Simulation summary

Ni2CuAs3 in P63/mcm by DFT (PBEsol) => net magnetization 0.00 μ_B/atom